Crystal & Symmetry & Method & Result \\
\hline
CsI$_4$RbSn & I4mm & r2SCAN+rVV10 & electron DOS effective mass 0.79 mₑ; effective density of states at the conduction band edge at 300 K 1.8e+19 cm^-3; energy separation to the next conduction band 0.00 eV; hole effective mass 0.12 mₑ; hole density-of-states effective mass 0.49 mₑ; effective density of states for holes at T = 300 K 8.6e+18 cm^-3 \\
BiIn$_3$Se$_6$ & P2$_1$/m & r2SCAN+SOC & SOC-corrected r2SCAN band gap 1.14 eV \\
S$_8$Sr$_3$Y$_4$ & C2/m & r2SCAN+rVV10 & NN Y–S separation 2.73 Å; NN Sr–S separation 2.85 Å \\
F$_6$Ga$_2$Si & Pnnm & r2SCAN shifted to the HSE06 gap & direct absorption onset at α = 1 μm⁻¹ 5.14 eV; theoretical onset energy in excess of the band gap E$_g$ 0.17 eV; direct absorption onset at α = 10 μm⁻¹ 5.25 eV; α at 589 nm (direct transitions only) 0.00 per μm; ideal solar conversion efficiency of a 0.5 micron thick PV cell without phonon-assisted absorption 0.0 % \\
AgMnZn$_4$ & P4/mmm & r2SCAN meta-GGA & hyperbolic window width 0.00 eV; avg. Im ε$_{inter}$ for λ from 800 to 2500 nm 38 \\
ScHfSe3 & C2/m & r2SCAN meta-GGA & hyperbolic window width 0.25 eV; avg. Im ε$_{inter}$ for λ from 800 to 2500 nm 3.2 \\
RbLiBaF4 & #63 & HSE06 hybrid DFT & theoretical E$_g$^dir 8.83 eV; theoretical band gap with SOC 8.83 eV \\
Pr3TaO7 & Cmcm & r2SCAN meta-GGA & stiffness coefficient c$_{11}$ 275 GPa; stiffness coefficient c$_{12}$ 97.0 GPa; stiffness coefficient c$_{13}$ 123 GPa; stiffness coefficient c$_{22}$ 189 GPa; stiffness coefficient c$_{23}$ 51.0 GPa; stiffness coefficient c$_{33}$ 277 GPa \\
Cr$_2$Pd$_3$Pt$_3$ & Pmmm & r2SCAN meta-GGA & mean Bader effective charge Q$_B$ of Cr 1.12 e; mean Bader effective charge Q$_B$ of Pd -0.20 e; mean Bader effective charge Q$_B$ of Pt -0.55 e \\
As$_3$Ba$_2$Ni & Fmmm & r2SCAN+rVV10 & occupation n_5p per Ba atom 6.0; barium 5p band centre (filled states only, Fermi level at zero) -13.35 eV; occupation n_3d per Ni atom 9.0; nickel 3d band centre (filled states only, Fermi level at zero) -1.59 eV; occupation n_4s per As atom 1.8; arsenic 4s band centre (filled states only, Fermi level at zero) -10.57 eV \\
AuNbZn$_4$ & P6/mmm & r2SCAN meta-GGA & avg. Im ε$_{inter}$ for λ from 800 to 2500 nm 22 \\
Mg$_3$O$_{24}$P$_6$V$_4$ & P$\bar{1}$ & r2SCAN+U & compression modulus 131 GPa \\
MgYb & Pm$\bar{3}$m & r2SCAN meta-GGA & occupation n_5d per Yb atom 2.2; ytterbium 5d band centre (filled states only, Fermi level at zero) -1.49 eV; occupation n_4f per Yb atom 13.8; ytterbium 4f band centre (filled states only, Fermi level at zero) -0.36 eV \\
MoW$_2$ & I4/mmm & r2SCAN meta-GGA & electric field gradient V$_{zz}$ at W -1.06 ×10²¹ V/m²; tungsten electric field gradient (EFG) asymmetry parameter 0.00; electric field gradient V$_{zz}$ at Mo 1.04 ×10²¹ V/m²; molybdenum electric field gradient (EFG) asymmetry parameter 0.00; Mo quadrupolar coupling magnitude 0.552 MHz; highest pure quadrupole resonance frequency of molybdenum 0.166 MHz \\
CrO$_2$Si & P2/c & r2SCAN+U & occupation n_3d per Cr atom 4.2; chromium 3d band centre (filled states only, Fermi level at zero) -5.02 eV; occupation n_3p per Si atom 2.0; silicon 3p band centre (filled states only, Fermi level at zero) -4.92 eV; occupation n_2p per O atom 5.0; oxygen 2p band centre (filled states only, Fermi level at zero) -7.17 eV \\
BrCN$_3$Pr$_2$ & Cmmm & r2SCAN meta-GGA & electron DOS effective mass 0.69 mₑ; effective density of states at the conduction band edge at 300 K 1.4e+19 cm^-3; energy separation to the next conduction band 0.93 eV; hole effective mass 1.3 mₑ; hole density-of-states effective mass 1.6 mₑ; effective density of states for holes at T = 300 K 5.2e+19 cm^-3 \\
Co$_2$In$_5$Sr & Immm & r2SCAN meta-GGA & stiffness coefficient c$_{44}$ 32.0 GPa; stiffness coefficient c$_{55}$ 35.1 GPa; stiffness coefficient c$_{66}$ 44.0 GPa \\
Br$_7$Ga$_3$Th & Cm & r2SCAN+rVV10 & mean Ga Bader volume 27.3 Å^3; mean Th Bader volume 21.4 Å^3; mean Br Bader volume 36.7 Å^3 \\
Eu$_2$Ga$_9$Rh$_3$ & Cmcm & r2SCAN meta-GGA & Eu 5d contribution to N(E$_F$) in states per eV per Eu atom 0.55; Eu 4f contribution to N(E$_F$) in states per eV per Eu atom 1.12; Rh 4d contribution to N(E$_F$) in states per eV per Rh atom 0.42; Ga 4s contribution to N(E$_F$) in states per eV per Ga atom 0.033; Ga 4p contribution to N(E$_F$) in states per eV per Ga atom 0.26 \\
In$_3$Pt$_2$Sr & Cmcm & r2SCAN meta-GGA & σ$_{abs}$/V for a small spherical nanoparticle in water at λ = 400–700 nm 17 μm²/μm³; σ$_{abs}$/V for a small spherical nanoparticle in water at λ = 700–1350 nm 5.7 μm²/μm³ \\
CuGa$_4$ & Cmcm & r2SCAN meta-GGA & compression modulus 75 GPa \\
AgGa$_3$Sr$_4$ & Pmm2 & r2SCAN meta-GGA & Sr 4d contribution to N(E$_F$) in states per eV per Sr atom 0.67; Ag 4d contribution to N(E$_F$) in states per eV per Ag atom 0.064; Ga 4s contribution to N(E$_F$) in states per eV per Ga atom 0.020; Ga 4p contribution to N(E$_F$) in states per eV per Ga atom 1.06 \\
Au$_2$Ba$_5$Mg & I4/mcm & r2SCAN meta-GGA & mean atomic volume 42.5 A^3/atom \\
Sr2Pd3Sb2 & C2/m & r2SCAN meta-GGA & density of states at the Fermi energy including spin-orbit interaction 0.40 per eV per atom \\